Q: What does PBEsol give for Hg<sub>3</sub>Te<sub>2</sub>Se in Pm?
A: The mixing energy relative to HgSe and HgTe in the R3m structure is 8.652 meV atom⁻¹.